DFT results

compound & system & theory & remark & principal component of A(¹⁷⁷Hf) with the smallest absolute value [MHz] & intermediate-magnitude principal value of the ¹⁷⁷Hf hyperfine tensor [MHz] & hafnium-177 hyperfine interaction tensor eigenvalue farthest from zero [MHz] \\
\hline
monoclinic hafnium dioxide & interstitial carbon atom (C(i)), charge +1, spin 1/2, about C1 symmetry, nucleus: Hf with 7 O at 2.05 to 2.34 Å and 1 C at 2.32 Å, 2.32 Å from the atom with the most spin & DFT-HSE06 & the isotropic part lacks core polarization & -17.1 & -17.8 & -19.6 \\